- m-ZrO2, aluminum incorporated on the zirconium sublattice adjacent to interstitial fluorine (Al_Zr–F_i), charge -1, spin 1/2, about C1 symmetry, nucleus: F with 3 Zr at 2.15 to 2.64 Å and 3 O at 2.40 to 2.44 Å, part of the defect, 2.4 Å from the atom with the most spin: HSE06 hybrid DFT (remark: this charge is never the stable one; in a test radical the isotropic part was over 25% off the all-electron value) principal value of A(¹⁹F) with the smallest magnitude -1.14 MHz, ¹⁹F hyperfine A-tensor eigenvalue with the second-largest absolute value -6.43 MHz, largest-magnitude ¹⁹F HFC tensor principal component -12.1 MHz, core spin-polarization component of the ¹⁹F isotropic HFCC -0.93 MHz
- a free-standing (101) film of 6 cation layers cut from tetragonal (P42/nmc) ZrO2, indexed on a 3.6 × 3.6 × 5.2 Å cell, bare, doped with 1 Be for Zr and 1 O vacancy per 45 Å² cell, dopants in the second cation layer: r2SCAN+rVV10 (remark: not checked against measurements; the doped film is only metastable) E_sol per Be (wurtzite BeO → monoclinic ZrO2) 1.808 eV per Be, E_vac offset change vs. undoped film (dopant-side face − far face) -0.92 eV